First-principles data

compound & case & method & remark & result \\
\hline
α-cristobalite SiO$_{2}$(101) with a surface OCH$_{3}$ density of 4.9 nm⁻² & reaction OMe* + MoOCl4 → MoOCl4(OMe)* (bound by one of its O in the place of that OMe), 1.63 nm² cell, gas at 10 Pa & transition-state theory on HSE06-D3(BJ)//r²SCAN+rVV10 & r2SCAN+rVV10 missed its lab check on sticking probabilities; an unconfirmed saddle; the product can fall back, so it assumes a further step that takes 1 s; with estimated vibrations & log₁₀ of the net reaction rate per surface site (s⁻¹) at 150 °C, side reactions ignored -10.4; log₁₀ of the net reaction rate per surface site (s⁻¹) at 250 °C, side reactions ignored -10.9; log₁₀ of the net reaction rate per surface site (s⁻¹) at 350 °C, side reactions ignored -11.5; log₁₀ of the net reaction rate per surface site (s⁻¹) at 450 °C, side reactions ignored -11.9 \\
bare Ir(111) & HfCl4 adsorbed on a full inhibitor layer of aniline (bound by aniline → aniline*; 1.3 per nm²), 1.59 nm² cell & transition-state theory on optB88-vdW//r²SCAN+rVV10 & not checked against measurements; with estimated vibrations & Arrhenius E$_{a}$ for molecular desorption at 250 °C 2.45 eV; decadic logarithm of the molecular desorption rate constant in s⁻¹ at 150 °C -11.9; decadic logarithm of the molecular desorption rate constant in s⁻¹ at 250 °C -6.3; decadic logarithm of the molecular desorption rate constant in s⁻¹ at 350 °C -2.5 \\